Formula  Space group  Case  Functional  Remark  Result
P42/nmc-phase Hf0.5Zr0.5O2 whose cation sites are 6.25% Yb and whose O sites are 1.56% vacant, the vacancies compensating the dopant  -  stress-free, one quasi-random Hf15Zr15Yb2O63 cell  HSE06 on r2SCAN+rVV10 geometries  not checked against measurements; 4f levels left out  highest occupied state relative to that of the ferroelectric Pca2_1 phase (anion alignment) -0.10 eV; ΔE_CBM vs polar Pca21 phase (anion alignment) 0.77 eV
the gas-phase reaction MoF3(OH)2 → MoF3(OH) + OH  -  -  PBE0-D3(BJ)  -  Mo-O bond length to the leaving ligand in the reactant 1.848 Å; Σ(Wiberg-Mayer bond orders) to the leaving ligand 1.02; relaxed force constant of the bond that breaks 427 N/m; Bader fragment charge of the leaving ligand before dissociation -0.45 e; vertical bond dissociation energy, electronic energy only 413 kJ/mol
clean Ru(0001) surface  -  C atom (bonded to 3 H and N; one of 4 alike) of intact adsorbed SiMe2(NMe2)2, coverage 0.99 per nm²  r2SCAN ΔSCF on r2SCAN+rVV10 geometries  its lab check passed, but had no case like this  binding energy of the C 1s photoemission line (zero at the Fermi level, calibrated using one measured line) 285.78 eV
aqueous-phase [Au(C2H5NO2)(OH)(H2O)2]2+  -  square planar, singlet, ligand bound by 1 amine N, protonated at carboxyl O; ligand, in any protonation state: glycinate  ωB97M-V/SMD//B3LYP-D4 with no outer waters  -  intrinsic atomic orbital partial charge on gold 1.47 e; intrinsic atomic orbital charge on the glycinate ligand 0.50 e; sum of IAO atomic charges over the OH ligand -0.44 e; mean IAO fragment charge per aquo ligand 0.24 e; charge of the most positive hydrogen atom in the intrinsic atomic orbital basis 0.466 e
the reaction SiI2OC(CH3)(CHC(CH3)(O))* → acac* + SiI2* on Si-terminated NiSi2(111)  -  acac: acetylacetonate  rev-vdW-DF2  this method missed its lab check; a reactant or product has no intact minimum; further bonds break past the saddle  E_a from the adsorbed reactant 1.37 eV
m-ZrO2  -  F atom occupying an O lattice site, threefold O site, charge +1, no free-carrier scattering, 1e20 defects/cm³, averaged over directions  HSE06 (partly with r2SCAN force constants) + T-matrix and Boltzmann transport  the same calculation in r2SCAN missed its lab check on dopants that give free carriers; the host's anharmonic force constants fit less well than usual  κ_lat at 300 K with the defects modeled as pure mass disorder 11.1 W/mK
diamond cubic Si  Fd-3m  C on Si's site next to interstitial N, charge 0, spin 1/2, about C1 symmetry, nucleus: Si with 1 N at 1.73 Å, 1 C at 1.91 Å and 1 Si at 2.37 Å, with the most spin  r2SCAN on HSE06 geometries  -  integrated spin magnetization in the atom's Voronoi volume 0.409 electrons
anatase (TiO2)  -  Cu atom occupying a Ti lattice site, charge 0, spin 3/2, about C2v symmetry, nucleus: Cu with 6 O at 1.96 to 2.02 Å, part of the defect and with the most spin  DD-PBE0 on HSE06 geometries  a lower, rearranged state exists  integrated spin magnetization in the atom's Voronoi volume 1.038 electrons
AlCl3 adsorbed on bare Ni(100)  -  coverage 1.04 per nm², intact  r2SCAN+rVV10  at best metastable, as a reacted form is lower in r2SCAN+rVV10  E_def(surface) 0.22 eV; E(adsorbate in adsorbed geometry) − E(relaxed free adsorbate) 1.81 eV; interaction energy between the deformed adsorbate and the deformed surface -4.71 eV; ΔE_c,nl on adsorption (nonlocal dispersion term) -0.50 eV; zero-point energy change upon adsorption (ΔZPE) 0.00 eV; highest harmonic wavenumber of the adsorbate 548 cm-1
dissociative electron attachment to gas-phase SnH(SiH3) forming SiH3⁻ and SnH  -  -  r2SCAN-D4//ωB97X-D3(BJ)  not checked against measurements  thermochemical reaction threshold ΔE(0 K) 0.77 eV
sapphire (Al2O3)  -  C atom occupying an O lattice site neighboring the H interstitial, charge 0, C1 symmetry, atom: the defect's C, with 1 H and 4 Al as neighbours  r²SCAN  -  on-site force constant along the stiffest axis (all other atoms fixed) 45.0 eV/Å²; on-site force constant along the intermediate principal axis (all other atoms fixed) 27.6 eV/Å²; lowest eigenvalue of the single-atom Hessian (all other atoms frozen) 13.8 eV/Å²
W  Im-3m  randomly placed Si atoms on W sites, 3.0 per 100 lattice sites  GGA-PBEsol  -  typical Si–Si NN distance 5.32 Å; typical shortest Si–W distance for each Si atom 2.71 Å; typical W–W NN distance 2.71 Å